TiPtGe [P-6m2]
functional: DFT-r2SCAN
density of states within about 0.4 eV of the Fermi energy: 0.492 states/eV per atom